| formula | system | method | remark | log10 of the reaction probability per collision from the gas (300 °C, if the layer doesn't block it) |
|---|---|---|---|---|
| decomposition of CO* into C* and O* over Ru(10-15) with a pre-existing adlayer of 8.9 CO/nm² | simulation cell of 1.35 nm² in the surface plane | harmonic transition-state theory on optB88-vdW//rev-vdW-DF2 | the same calculation in rev-vdW-DF2 missed its lab check on clean surfaces' barriers; the layer rearranges into a higher form than its reference, and a lower one may exist; the search may have missed a lower arrangement of the layer; any barrier to entering the layer is left out | -0.9 |
| splitting of surface-bound Si2H6 into 2 surface-bound SiH3 fragments on molybdenum(110) with a pre-existing bromine coverage of 3.6 atoms per nm² | simulation cell of 1.12 nm² in the surface plane | harmonic transition-state theory on rev-vdW-DF2 | this method missed its lab check on clean surfaces' barriers; only an estimate, as no saddle converged; further bonds break past the saddle | 0.0 |
| CH3OH* dissociation to CH3O* + H* on F/Ir(111) with 13.6 F atoms/nm² | simulation cell of 1.03 nm² in the surface plane | harmonic transition-state theory on r²SCAN+rVV10//rev-vdW-DF2 | the same calculation in rev-vdW-DF2 missed its lab check on clean surfaces' barriers; any barrier to entering the layer is left out | 0.0 |
| the reaction O2* → 2 O* on Rh(111) precovered with 1.9 (Cp) per nm² | 1.57 nm² cell | harmonic transition-state theory on rev-vdW-DF2 | this method missed its lab check on clean surfaces' barriers; any barrier to entering the layer is left out | 0.0 |